Na2GaRhO4 (No. 10) by r²SCAN → cell volume per atom 10.5 A^3/atom
C3H14F5N (No. 2) by r2SCAN+rVV10 → 2p orbital population per F atom (occupied states) 5.6, barycentre of the filled part of the F 2p band referenced to the valence band edge Ev -1.34 eV
Sc3MgCu4 (R-3m) by r²SCAN → width of the photon-energy range with hyperbolic dispersion 0.00 eV, interband ε2 averaged over 800–2500 nm 31
PbFCl-type EuOCl by r²SCAN → transport spin polarization Pt 100 %
Y3IrGe3 (C2/m) by r²SCAN → volume-normalised absorption cross-section of a small spherical particle in water over 400–700 nm 14 μm²/μm³, volume-normalised absorption cross-section of a small spherical particle in water over 700–1350 nm 7.8 μm²/μm³
Ca2Pd6As2P3 (No. 139) by r²SCAN → 3p orbital population per P atom (occupied states) 3.8, band center ε_3p − EF of occupied P states -4.63 eV
Hf2NbCo2 (Immm) by r²SCAN → unscreened plasma energy of the conduction electrons 3.92 eV, smallest eigenvalue of the unscreened plasma frequency tensor 3.46 eV, lowest plasmon energy ħω_pl 18.07 eV, plasmonic FOM (−Re ε/Im ε) at 633 nm 0.12, absorptance averaged over the solar spectrum in the opaque limit 37 %, daylight transmission at 10 nm thickness 16 %
CrRh4Pt4 (No. 139) by r²SCAN → plasma frequency 6.12 eV, root mean square (RMS) electron velocity on the Fermi surface 4.44 ×10⁵ m/s, ρ0λ product 6.29 ×10⁻¹⁶ Ω m², minimum plasma frequency 5.96 eV, maximum plasma energy ħω_p 6.45 eV, ρλ along the most favorable axis 5.67 ×10⁻¹⁶ Ω m²
CoGa2S4 (No. 121) by r²SCAN → Weiss constant θ -57 K
BaPd6As2 (No. 123) by r²SCAN → worst-axis resistivity scaling figure of merit ρ0 × λ 27.6 ×10⁻¹⁶ Ω m²
Mg5Ag6Sn (No. 65) by r²SCAN → lightness in the CIE L*a*b* color space 87, CIE a* 0.00, colour coordinate b* -4, chroma C* 4
MnTi3(PO4)6 (No. 146) by r2SCAN+U → principal EFG component Vzz at the Mn site -0.73 ×10²¹ V/m², EFG asymmetry parameter η at the Mn site 0.83, magnitude of CQ(Mn) 5.81 MHz, highest Mn NQR frequency 1.58 MHz
Ir2InGa2 (No. 127) by r²SCAN → unscreened plasma energy of the conduction electrons 5.06 eV, smallest eigenvalue of the unscreened plasma frequency tensor 3.90 eV, lowest plasmon energy ħω_pl 15.93 eV, absorptance averaged over the solar spectrum in the opaque limit 40 %, daylight transmission at 10 nm thickness 26 %, width of the photon-energy range with hyperbolic dispersion 0.00 eV
ZnNpF6 (No. 225), neptunium-237 Mössbauer spectra by r²SCAN → Np Mössbauer shift δ (w.r.t. NpAl2) -5 mm/s, signed quadrupole coupling constant (QCC) of Np 0.00 mm/s
Ta6Nb3Au (No. 11) by r²SCAN → N_5d(EF) of Ta in states/(eV·Ta atom) 0.77, N_4d(EF) of Nb in states/(eV·Nb atom) 0.83, N_5d(EF) of Au in states/(eV·Au atom) 0.13
BaNiGe3 (No. 63) by r²SCAN → imaginary part of the interband dielectric function at 3 eV 14, imaginary part of the interband dielectric function at 5 eV 8.1
CsCdPO4 (No. 4) by r²SCAN → 5p orbital population per Cs atom (occupied states) 6.0, barycentre of the filled part of the Cs 5p band referenced to the valence band edge Ev -6.29 eV, 4d orbital population per Cd atom (occupied states) 9.9, barycentre of the filled part of the Cd 4d band referenced to the valence band edge Ev -6.39 eV, 3p orbital population per P atom (occupied states) 1.1, barycentre of the filled part of the P 3p band referenced to the valence band edge Ev -4.63 eV
UPdSb2 (No. 129), antimony-121 Mössbauer spectra by r²SCAN → average isomer shift relative to InSb 0.13 mm/s
Rb2CeSnS4 (No. 10) by HSE → theoretical lowest direct bandgap 0.91 eV, theoretical band gap in the presence of spin-orbit coupling 0.82 eV, theoretical lowest direct bandgap including spin-orbit interaction 0.82 eV
SbH3SO4F6 (No. 2) by r2SCAN+rVV10 → 5s orbital population per Sb atom (occupied states) 0.6, barycentre of the filled part of the Sb 5s band referenced to the valence band edge Ev -7.37 eV, 5p orbital population per Sb atom (occupied states) 0.8, barycentre of the filled part of the Sb 5p band referenced to the valence band edge Ev -4.17 eV, 1s orbital population per H atom (occupied states) 0.4, barycentre of the filled part of the H 1s band referenced to the valence band edge Ev -7.96 eV
C12H22O2 (No. 4) by r2SCAN+rVV10 → a-axis hole effective mass 2.3 m_e, hole effective mass along the b axis 10 m_e
Sr2Rh2Sn3 (No. 12) by r²SCAN → N_4d(EF) of Sr in states/(eV·Sr atom) 0.32, N_4d(EF) of Rh in states/(eV·Rh atom) 0.60, N_5s(EF) of Sn in states/(eV·Sn atom) 0.049, N_5p(EF) of Sn in states/(eV·Sn atom) 0.37
LaMgAuTe3 (No. 11) by r2SCAN+rVV10 → shortest Au–Te bond length 2.77 Å, shortest Mg–Te bond length 2.91 Å, shortest La–Te bond length 3.23 Å
Yb4Mg3H14 (No. 189) by HSE → theoretical bandgap energy 2.37 eV